Calculations on a (112̄0)-oriented surface of Al₆Au₃Co [P3m1, no. 156] (thickness t = 4.2 Å) with BEEF-vdW yield a work function of 4.71 eV.
Calculations on a (001)-oriented film of Mo₂WNb₃ (~14 Å slab cut parallel to {110} of the cubic parent structure, with Ta occupying the outermost Mo sites) with HSE yield a work function of 4.79 eV.
With HSE, we obtain for a (001)-oriented surface of IrHf₂ [I4/mmm, no. 139] (thickness t = 5.2 Å) a work function of 3.76 eV.
Calculations on a (100)-oriented surface of Ni₂YB₂C [I4/mmm, no. 139] (thickness t = 5.3 Å) with DFT-LDA yield a work function of 4.27 eV.
Calculations on a (112̄0)-oriented surface of La₂SbSe [R3̄m, no. 166] (thickness t = 8.9 Å) with r²SCAN+SOC yield a work function of 3.01 eV.
With r²SCAN, we obtain for a (112̄0)-oriented surface of Al₃CoRu₂ [P3̄m1, no. 164] (thickness t = 10.4 Å) (remark: doubtful) a work function of 4.79 eV.
Calculations on a (0001)-oriented surface of MoV₄ [R3̄m, no. 166] (thickness t = 8.7 Å) with r²SCAN yield a work function of 3.71 eV.
Calculations on a (101̄0)-oriented film of Ga₆RhSr₂ (thickness: approx. 10 Å, indexing: ordered cell) with EV93 yield a work function of 2.37 eV.
Calculations on a (112̄0)-oriented surface of Ga₂LaGe₂ [P3̄m1, no. 164] (thickness t = 8.8 Å) with r²SCAN+SOC yield a work function of 3.71 eV.
Calculations on a (001)-oriented surface of BiLa₂Te [I4₁/amd, no. 141] (thickness t = 9.7 Å) with optPBE-vdW (remark: doubtful) yield a work function of 3.28 eV.
With GAM, we obtain for a (110)-oriented surface of RhNbTaTi [F4̄3m, no. 216] (thickness t = 4.5 Å) a work function of 4.14 eV.
Calculations on a (101̄0)-oriented surface of HfMnSb₂ [P3̄m1, no. 164] (thickness t = 6.9 Å) with BLYP yield a work function of 4.23 eV.